Simulation summary

crystal  case  theory  remark  result
single oxygen vacancy near the interface between (100)-oriented orthorhombic Hf₀.₅Zr₀.₅O₂ and the amorphous Al₂O₃ beneath it  z = 0.0 Å into a-Al₂O₃ (z = 0 at interface 1), bonding neighbors: 2 Al, 1 Hf, 1 Zr  DFT-HSE06  one site in one model; this method missed its lab check  isotropic Hf-177 hyperfine coupling of the atom with the most spin (charge state +1) 199.5 MHz
near-interfacial V_O in an amorphous HfO₂/Al₂O₃ bilayer, both layers amorphous  1.0 Å from interface 2 in a-Al₂O₃, coordinated by 2 Al and 1 Hf  DFT-HSE06  one site in one model; this method missed its lab check  isotropic Hf-177 hyperfine coupling of the atom with the most spin (charge state +1) 285.8 MHz
O vacancy in the near-interface region of crystalline monoclinic HfO₂(001) on amorphous SiO₂  0.2 Å into the monoclinic HfO2 from interface 1, at a site bonded to 2 Hf + 1 Si  DFT-HSE06  one site in one model; this method missed its lab check  isotropic Hf-177 hyperfine coupling of the atom with the most spin (charge state -1) 257.1 MHz
an O vacancy near the interface of HfO2/SiO2 on Si(001)  1.6 Å into the amorphous HfO2 from interface 2, the first interface of SiO2 with HfO2, at a site bonded to 3 Hf  DFT-HSE06  one site in one model; this method missed its lab check  isotropic Hf-177 hyperfine coupling of the atom with the most spin (charge state -1) 12.8 MHz
an O vacancy near the interface of HfO2 on Si(001)  3.8 Å into the amorphous HfO2 from interface 1, the upper (001) face of Si against HfO2, at a site bonded to 4 Hf  DFT-HSE06  one site in one model; this method missed its lab check  isotropic Hf-177 hyperfine coupling of the atom with the most spin (charge state +1) 46.0 MHz